formula; case; theory; remark; result
baddeleyite-type HfO2; Y–Mg complex (Y(Hf)–Mg(Hf)), charge 0, spin 1/2, about C1 symmetry, nucleus: Mg with 6 O at 1.98 to 2.30 Å, part of the defect, 2.3 Å from the atom with the most spin; DD-PBE0 on HSE06 geometries; -; ∫(ρ↑ − ρ↓) dV over the atom's Voronoi cell 0.002 electrons
Ni_4/SiO2(101) (α-cristobalite, 2.4 OSiMe3 nm⁻², 2.4 OH nm⁻²); -; r2SCAN+rVV10; "this method missed its lab check; reactions weren't searched for, so a lower one may exist"; energy of a surface-bond-breaking form relative to the ground-state intact form -1.78 eV